Computed values

[r2SCAN] CsCl-type NiAl Σ3 (111)[1-10] symmetric tilt boundary with Mg replacing Al, 3.52 solute atoms per nm²: nearest-neighbour Mg–Ni spacing (minimum) = 2.67 Å, nearest-neighbour Mg–Al spacing (minimum) = 2.95 Å, Bader charge of the Mg solute = 1.60 e, dilation normal to the GB plane relative to the clean GB = 0.10 Å